Within DFT-r2SCAN, LiCeBe2H8 (space group P-3) is found to have an average electron effective mass of 46.00 m₀. Within DFT-r2SCAN, Rb2MgFeH6 (space group P-3m1) is found to have an average electron effective mass of 1.60 m₀. Within DFT-r2SCAN, Na6WN4 (space group P63mc) is found to have an average electron effective mass of 2.50 m₀. C4H16N10O6S (space group P-1) was studied in r2SCAN+rVV10, where its average electron effective mass equals 5.40 m₀.